Computed values

LDA+U run on BTaO4 (F-43m, no. 216) finished: lowest optical phonon at the zone centre (negative if imaginary) = 57.04 cm⁻¹
DFT (PBEsol) run on NbAg2LiSe2S2 (P2, no. 3) finished: volume = 27.3 Å³/atom
mBEEF run on CsLi2F3 (I4/mmm) finished: volume = 13.7 Å³/atom
DFT (r2SCAN) run on In3Ru6TaZr2 (Cmmm, no. 65) finished: lowest optical phonon at the zone centre (negative if imaginary) = 107.2 cm⁻¹
DFT (r2SCAN) run on PbSnMo2O8 (P2_1, no. 4) finished: volume = 16.5 Å³/atom
hybrid DFT (HSE06) run on Hf3Ru2Pt (P4/mmm) finished: volume = 17.4 Å³/atom
DFT (r2SCAN) run on Au3CaB (P-6m2, no. 187) finished: resistivity times mean free path, ρλ (along c) = 8.100 10⁻¹⁶ Ω m²
SCAN run on Fe2Mn2YLaP4 (C222, no. 21) finished: density of states within about 0.2 eV of the Fermi level = 0.570 states/eV per atom